DFT results

With PET-OMAD-S+D3(BJ) (machine-learned potential), we obtain for rhombohedral As2 S2 Se1 (space group R3m) a formation energy of -0.2 eV per atom.

With rVV10, we obtain for C8H18P2O4 (space group C2/m) a volume of 10 Å³ per atom.

Calculations on tetragonal Al2 Co4 Ta1 W1 (space group P4/mmm) with HSE06 yield a magnetic moment of 0.6 μB per atom.

With rVV10, we obtain for triclinic C6H16O14 (space group P-1) (at 0.5 GPa) an electron effective mass of 0.67 electron masses.